Simulation summary

crystal; symmetry; case; method; remark; result
LaAl6; Pm-3m; -; DFT (LDA); doubtful: the average over energy may be far from the value at the Fermi level itself, and can even change the other way; DOS within ~0.2 eV of EF 1.788 states/eV per atom
cubic SrTiO3; Pm-3m; started as Pmmm; SevenNet-l3i5 (machine-learned potential); -; energy difference ΔE with respect to the P4mm phase 1.18 meV/atom
HfZr2TiO8; I-4; -; WC; -; theoretical band gap Eg 3.4 eV
InGaAl2N4; Pmm2; -; DFT-PBEsol; -; theoretical band gap Eg 1.7 eV
WTiSe3Te; -; sheet, +1.5% biaxial strain in its plane; DFT-r2SCAN; doubtful; work function φ 5.7 eV
Sn2GeSi; P3m1; -; PET-OMAD-S (machine-learned potential); -; ΔHf 0.1 eV per atom
Sr2ZrNbO6; P4/mmm; -; DFT-PBE; -; "lattice parameter along the a axis 4.117 angstrom; c 8.241 angstrom; density 5.414 g cm⁻³; mean nearest-neighbour distance 2.213 angstrom"
TiSiC2; P3m1; +1.5% biaxial strain in the (0001) plane, other dimensions held; DFT-HSE06; -; theoretical minimum direct energy gap 1.791 eV